Calculated properties

Hf3MoIr2 (Cmmm); DFT (PBEsol) (remark: without LO-TO splitting); highest zone-center phonon frequency 208 cm⁻¹